At the r²SCAN+rVV10 level, Li at an interstitial site in Mg₂₅SnSe₂₇ [#8] (remark: may include the filling of a band) shows a binding energy of a single interstitial Li atom of 2.59 eV and a single-Li insertion potential of 2.59 V.

At the r2SCAN meta-GGA level, Li at an interstitial site in PbAl₄O₈ [#12] shows a binding energy of a single interstitial Li atom of 2.51 eV, a single-Li insertion potential of 2.51 V, a volume occupied by a single inserted Li atom of 7.0 Å^3 and a net cell magnetic moment change ΔM for one added Li atom of 1 μ_B.

At the r²SCAN+rVV10 level, Li at an interstitial site in Mg₂HfTe₄ [#65] (remark: may include the filling of a band) shows a binding energy of a single interstitial Li atom of 1.04 eV and a single-Li insertion potential of 1.04 V.